| Crystal | Symmetry | Theory | Density [g/cm³] | Mean distance to the nearest neighbour [Å] | Lattice constant a [Å] | Lattice constant c [Å] | Mean distance from the Cd site to its 4 nearest neighbours [Å] |
|---|---|---|---|---|---|---|---|
| trigonal ZnCd2MgTe4 | P3m1 | DFT-r2SCAN | 5.159 | 2.755 | 4.529 | 14.95 | 2.820 |